amorphous InGaZnO4 of low density (4.75 g/cm³), O atom (bonded to 2 In and 1 Zn; 3.50 Å from the defect) at an O vacancy (charge +2; the missing O was bonded to 1 In, 1 Ga and 1 Zn; nearest metals Zn at 1.7 Å, In at 2.3 Å, Ga at 2.3 Å, Ga at 3.3 Å and Zn at 3.5 Å) | HSE06 on r2SCAN geometries (remark: such values missed their lab check; a learned potential made the glass) | nuclear quadrupole coupling constant C_Q of ¹⁷O: -5.77 MHz
an isolated pair of neutral Cd atoms, lowest electronic state found, relative to the separate atoms | scalar-relativistic MP2 (remark: not checked against measurements) | pair potential V(r) at r = 1.1 Å: 174.3 eV | pair potential V(r) at r = 1.2 Å: 115.3 eV | pair potential V(r) at r = 1.3 Å: 76.24 eV | pair potential V(r) at r = 1.4 Å: 50.00 eV | pair potential V(r) at r = 1.5 Å: 32.96 eV | pair potential V(r) at r = 1.6 Å: 21.68 eV